Calculated properties

regular silicon-silicon bond near the interface of Si₄O₅N₂ on Si(001), 1.0 Å into the Si from interface 1, total charge 0, reaction: Si-Si + HF → Si-F + H-Si by r2SCAN (remark: one path at one site in one model; not checked against measurements) -> IS energy referenced to the separated reactants, neutral site and gas-phase HF -0.25 eV, transition-state energy, ETS, with the bare neutral site and HF in the gas phase as the energy zero 1.07 eV, energy of the final state with respect to the neutral site plus free HF -0.81 eV
O vacancy close to the Ge(001)/GeO₂ interface, 0.6 Å into the amorphous GeO2 from interface 1, total charge 0, reaction: Ge-Ge + HF → Ge-F + H-Ge by RPBE (remark: one path at one site in one model; the bonds that change differ from those named; may include a change elsewhere in the stack; not checked against measurements) -> IS energy referenced to the separated reactants, neutral site and gas-phase HF 0.10 eV, transition-state energy, ETS, with the bare neutral site and HF in the gas phase as the energy zero 0.83 eV
O vacancy in the near-interface region of SiO₂ on strained Si₀.₇₅Ge₀.₂₅(001) (matched to Si), 0.1 Å into the amorphous SiO2 from interface 1, total charge 0, reaction: Si-Si + HF → Si-F + H-Si by HSE06 (remark: one path at one site in one model; not checked against measurements) -> IS energy referenced to the separated reactants, neutral site and gas-phase HF 0.06 eV, transition-state energy, ETS, with the bare neutral site and HF in the gas phase as the energy zero 1.80 eV, energy of the final state with respect to the neutral site plus free HF -1.20 eV